First-principles data

formula, functional, remark, result
a-Si20.6La11.8Zn4.4O63.2, r²SCAN+rVV10, a learned potential made the glass, mass density 4.164 g cm⁻³; elastic modulus 73.7 GPa; mean number of nearest neighbours around a cation 5.01; mean bond length ⟨d⟩ 2.064 Å; formation energy -3.14 eV atom⁻¹
a-Ti25.7Zr5.3Nb2O67, r²SCAN+rVV10, a learned potential made the glass, mass density 4.274 g cm⁻³; elastic modulus 125 GPa; mean number of nearest neighbours around a cation 5.93; mean bond length ⟨d⟩ 1.985 Å; formation energy -3.32 eV atom⁻¹
a-ITO (In:Sn = 66:34), r²SCAN+rVV10, a learned potential made the glass, mass density 6.731 g cm⁻³; elastic modulus 108 GPa; mean number of nearest neighbours around a cation 5.68; mean bond length ⟨d⟩ 2.126 Å; formation energy -1.78 eV atom⁻¹
a-Si23.9Mg10.8Al2.6O62.6, r²SCAN+rVV10, a learned potential made the glass, mass density 2.582 g cm⁻³; elastic modulus 87.7 GPa; mean number of nearest neighbours around a cation 4.22; mean bond length ⟨d⟩ 1.768 Å; formation energy -2.97 eV atom⁻¹
a-In33Si5.8O61.2, r²SCAN+rVV10, a learned potential made the glass, mass density 6.212 g cm⁻³; elastic modulus 105 GPa; mean number of nearest neighbours around a cation 5.42; mean bond length ⟨d⟩ 2.102 Å; formation energy -1.99 eV atom⁻¹
a-Al20.4Y7.8Ta5.6Si3.3O62.9, a learned potential, -, mass density 4.385 g cm⁻³; number of atoms per unit volume 78.83 atoms/nm³; mean cation co-ordination number 5.058
a-Al27B8.7Si7.9O30.4N25.9, r²SCAN+rVV10, a learned potential made the glass, mass density 2.949 g cm⁻³; elastic modulus 182 GPa; mean number of nearest neighbours around a cation 4.04; mean bond length ⟨d⟩ 1.765 Å; formation energy -2.13 eV atom⁻¹
"amorphous germanium-tellurium-selenium-sulfur (16 at.% Ge, 42 at.% Te, 29 at.% Se and 13 at.% S)", r²SCAN+rVV10, a learned potential made the glass, mass density 4.699 g cm⁻³; elastic modulus 18.0 GPa; average coordination number Z 2.38; mean bond length ⟨d⟩ 2.510 Å; formation energy -0.0532 eV atom⁻¹
a-Si29.5B10Al2.1O21.7N36.9, r²SCAN+rVV10, a learned potential made the glass, mass density 2.746 g cm⁻³; elastic modulus 175 GPa; mean number of nearest neighbours around a cation 3.78; mean bond length ⟨d⟩ 1.661 Å; formation energy -1.64 eV atom⁻¹
amorphous As41Ag5Se54, r²SCAN+rVV10, a learned potential made the glass, mass density 4.765 g cm⁻³; elastic modulus 20.5 GPa; average coordination number Z 2.66; mean bond length ⟨d⟩ 2.479 Å; formation energy -0.0201 eV atom⁻¹
a-(Ge0.78Si0.22)O2, r²SCAN+rVV10, a learned potential made the glass, mass density 3.460 g cm⁻³; elastic modulus 50.6 GPa; mean number of nearest neighbours around a cation 4.05; mean bond length ⟨d⟩ 1.724 Å; formation energy -1.98 eV atom⁻¹
amorphous In74Si26 oxide, r²SCAN+rVV10, a learned potential made the glass, mass density 5.830 g cm⁻³; elastic modulus 98.6 GPa; mean number of nearest neighbours around a cation 5.29; mean bond length ⟨d⟩ 2.054 Å; formation energy -2.13 eV atom⁻¹
a-Zn25.1Sn13.4Mg4.8O56.7, r²SCAN+rVV10, a learned potential made the glass, mass density 5.807 g cm⁻³; elastic modulus 109 GPa; mean number of nearest neighbours around a cation 4.83; mean bond length ⟨d⟩ 2.025 Å; formation energy -1.77 eV atom⁻¹
"amorphous germanium-tellurium-selenium (26 at.% Ge, 59.9 at.% Te and 14.1 at.% Se)", a learned potential, -, mass density 5.103 g cm⁻³; number of atoms per unit volume 28.86 atoms/nm³; MCN 2.631
amorphous In19Se54Te27, r²SCAN+rVV10, a learned potential made the glass, mass density 5.388 g cm⁻³; elastic modulus 24.5 GPa; average coordination number Z 2.88; mean bond length ⟨d⟩ 2.667 Å; formation energy -0.215 eV atom⁻¹
amorphous Ta53Ti19Nb17Zr11 oxide, r²SCAN+rVV10, a learned potential made the glass, mass density 6.261 g cm⁻³; elastic modulus 99.5 GPa; mean number of nearest neighbours around a cation 5.82; mean bond length ⟨d⟩ 1.979 Å; formation energy -3.11 eV atom⁻¹